Calculated properties

| formula | symmetry | case | method | remark | result |
|---|---|---|---|---|---|
| Ge5Si2C | P3m1, trigonal | (11-20) slab, thickness t = 3.8 Å | PBE | - | ionisation energy 4.6 eV |
| InAlBi2 | R-3m, rhombohedral | (11-20) slab, thickness t = 8.5 Å | PBE | - | electron work function 4.2 eV |
| Cs2CdClF3 | Immm, orthorhombic | - | LDA | doubtful: it includes the strain energy of another functional's geometry | heat of formation -2.4 eV per atom |
| In5P4As | R3m, rhombohedral | (11-20) slab, thickness t = 6.4 Å | PET-OMat-S (machine-learned potential) | - | E_surf 0.6 J/m² |
| SrHfRu2Ge2 | Pmn21 | - | PET-OMat-S (machine-learned potential) | - | bulk modulus K 69 GPa |
| silicon disulfide | - | In_Si in a sheet, 1 out of 8 | PBE+D3 | doubtful: it includes the strain energy of another functional's geometry | substitution energy 1.8 eV |
| CdHgS2 | Pmn21, orthorhombic | (100) slab, thickness t = 8.5 Å | r²SCAN | - | average nearest-neighbour interatomic distance 2.492 angstrom; vertical distance between the film's topmost and bottommost nuclei 6.609 angstrom; shortest interatomic distance d_min 2.453 angstrom |
| Al3P2As | Imm2, orthorhombic | (100) slab, thickness t = 7.8 Å | PBE+D3(BJ) | - | electron affinity χ 4.3 eV |
| SnPtSe4 | P-3m1 | Bi substituting for Se (next to 3 Sn), 1 in 16 | PBE | - | mean density of states in a window of roughly ±0.4 eV centred on E_F 0.298 states/eV per atom |
| HfSSe | C2/m, monoclinic | - | PBE+D3(BJ) | - | m_e* 0.51 mₑ |
| TaNbAsP | Imm2 | (010) surface, 3.4 Å film | PBE | - | E_surf 1.8 J/m² |
| Li2AgCl3 | Immm, orthorhombic | (010) slab, thickness t = 13.1 Å | r²SCAN | - | ionisation energy 5.8 eV |
| CdGeBi2 | P-4m2 | Sn substituting for Bi, 25% Sn | LDA | - | mean density of states in a window of roughly ±0.4 eV centred on E_F 0.437 states/eV per atom |
| Ta2W2CN3 | Imm2, orthorhombic | - | PET-OMat-S (machine-learned potential) | without LO-TO splitting | highest phonon wavenumber at q = 0 (without LO–TO splitting) 680 cm^-1 |
| Zr2CN | P-3m1, trigonal | B_C (site 2 of 2), 1 out of 9 | MACE-MPA-0 (machine-learned potential) | - | substitution energy 1.3 eV |
| Mo2S2SeTe | P3m1, trigonal | N_Se (site 1 of 2), 1 out of 6 | rVV10 | - | substitution energy 1.1 eV |